Computed values

Al2NP(110) (space group #26), thickness t = 15.1 Å; HLE17; ionization potential (IP): 6.40 eV
PdSeO3, 2D form; HSE06; electron affinity: 3.78 eV
Ba4Ag3Ga (space group #25), neutral vacant barium site (VBa) (next to 6 Ag and 1 Ga), 32 atoms per supercell, pure elements as reference; vdW-DF-C09 (remark: doubtful: it includes the strain energy of another functional's geometry); formation enthalpy: 2.59 eV
SrAu2Sn2(010) (space group #11), thickness t = 9.2 Å; r2SCAN+SOC (remark: doubtful: the cells may differ in a second way, such as a distortion that only some of them made, so their differences needn't come from the stated change); work function φ: 3.94 eV
Ba2Rh3IrSn4 (space group #115); PBEsol; density of states within about 0.4 eV of the Fermi energy: 0.626 states/eV per atom
Ti3Mn3SiAs2 (space group #189), antimony on the arsenic site (SbAs), 1 in every 6 substituted; PBEsol+DMFT; maximum PM-phase persistent d-shell moment: 1.723 Bohr magnetons; max. instantaneous d moment: 2.562 Bohr magnetons
Mg2SnGeO6 (space group C2/m); HSE06; cell volume per atom: 10.0 Å^3/atom
CaY2ZrP4 (space group #10), niobium on the zirconium site (NbZr), 1 in every 4 substituted; PBEsol; ΔE_sub: 1.54 eV
Heusler TiCu2Al, tungsten on the copper site (WCu), 1 in every 16 substituted; SOGGA; density of states within about 0.4 eV of the Fermi energy: 0.454 states/eV per atom
Nb2WTiO8 (space group #65); PBEsol; density of states within about 0.4 eV of the Fermi energy: 0.491 states/eV per atom; G_Hill: 98.89 GPa; aggregate Young's modulus Y (VRH): 262.9 GPa; Hill-averaged Poisson ratio: 0.330; longitudinal sound speed in the polycrystalline material: 7.598 km s⁻¹; polycrystalline shear wave velocity: 3.832 km s⁻¹
InAl5As5Sb (space group #8), neutral vacant aluminum site (VAl) (site 4 of 5), 36-atom supercell; LDA (remark: doubtful); total spin moment ms of the cell: 0.009 Bohr magnetons; largest single-site spin moment (m_max): 0.001 Bohr magnetons
AgCuHgSiS4 (space group I-4), (100) surface, 8.3 Å film; r2SCAN+D3(BJ)-ATM; electron affinity: 5.67 eV